Task: estimate the r²SCAN result for Zn2SiO4-III in Pnma (remark: without LO-TO splitting).
Answer: highest zone-center phonon frequency 1026 cm-1

Task: estimate the r2SCAN+rVV10 result for triclinic GaSe2 in No. 1 (remark: without LO-TO splitting).
Answer: highest zone-center phonon frequency 289 cm-1

Q: What does r2SCAN+U give for monoclinic Fe3O16P2 in No. 12 (remark: without LO-TO splitting)?
A: The highest zone-center phonon frequency is 1361 cm-1.

Task: estimate the PBEsol+U result for tetragonal CaCuF4 in No. 140 (remark: without LO-TO splitting).
Answer: highest zone-center phonon frequency 498 cm-1

Task: estimate the r²SCAN result for hexagonal La(CO3)F (lanthanum fluorocarbonate) in No. 189 (remark: without LO-TO splitting).
Answer: highest zone-center phonon frequency 1466 cm-1

Task: estimate the r2SCAN+rVV10 result for tetragonal Au2SrTe2 in No. 141 (remark: has imaginary modes; without LO-TO splitting).
Answer: highest zone-center phonon frequency 201 cm-1

Task: estimate the r2SCAN+rVV10 result for cubic Cl6TiTl2 in No. 225 (remark: without LO-TO splitting).
Answer: highest zone-center phonon frequency 337 cm-1

Q: What does r²SCAN give for orthorhombic CaO7P2Pd in No. 74 (remark: without LO-TO splitting)?
A: The highest zone-center phonon frequency is 1244 cm-1.

Task: estimate the r²SCAN result for CuInSeS in I212121 (remark: without LO-TO splitting).
Answer: highest zone-center phonon frequency 300 cm-1

Task: estimate the r2SCAN+rVV10 result for SbSe in P-3m1 (remark: without LO-TO splitting).
Answer: highest zone-center phonon frequency 203 cm-1

Task: estimate the r²SCAN result for rhombohedral Al2CO (aluminum monoxycarbide) in No. 166 (remark: without LO-TO splitting).
Answer: highest zone-center phonon frequency 786 cm-1

Task: estimate the r²SCAN result for orthorhombic Ca2O4SrZn in No. 63 (remark: has imaginary modes; without LO-TO splitting).
Answer: highest zone-center phonon frequency 634 cm-1

Task: estimate the r2SCAN+rVV10 result for monoclinic KSe3 in No. 5 (remark: without LO-TO splitting).
Answer: highest zone-center phonon frequency 258 cm-1

Task: estimate the r²SCAN result for triclinic Hf2N2O in No. 1 (remark: without LO-TO splitting).
Answer: highest zone-center phonon frequency 793 cm-1

Q: What does r2SCAN+rVV10 give for orthorhombic Ag3F8P in No. 21 (remark: has imaginary modes; without LO-TO splitting)?
A: The highest zone-center phonon frequency is 852 cm-1.

Task: estimate the r²SCAN result for monoclinic C2CsN5 in No. 15 (remark: without LO-TO splitting).
Answer: highest zone-center phonon frequency 2296 cm-1

Task: estimate the r²SCAN result for trigonal AgO6VW in No. 163 (remark: has imaginary modes; without LO-TO splitting).
Answer: highest zone-center phonon frequency 797 cm-1

Task: estimate the r2SCAN+U result for monoclinic Cs2Ni(SO4)2·6H2O in No. 14 (remark: without LO-TO splitting).
Answer: highest zone-center phonon frequency 3487 cm-1

Task: estimate the r2SCAN+U result for orthorhombic F4GeNi in No. 31 (remark: has imaginary modes; without LO-TO splitting).
Answer: highest zone-center phonon frequency 557 cm-1

Q: What does r²SCAN give for Rh2Al5 in P63/mmc (remark: without LO-TO splitting)?
A: The highest zone-center phonon frequency is 440 cm-1.

Task: estimate the r²SCAN result for CaCr2Al20 in Fd-3m (remark: without LO-TO splitting).
Answer: highest zone-center phonon frequency 417 cm-1

Task: estimate the r²SCAN result for orthorhombic Al2Cs2O10Si3 in No. 43 (remark: without LO-TO splitting).
Answer: highest zone-center phonon frequency 1101 cm-1

Task: estimate the r²SCAN result for rhombohedral Ba2CuFO2 in No. 166 (remark: without LO-TO splitting).
Answer: highest zone-center phonon frequency 641 cm-1

Task: estimate the r²SCAN result for orthorhombic AsHNa4O5 in No. 62 (remark: without LO-TO splitting).
Answer: highest zone-center phonon frequency 3775 cm-1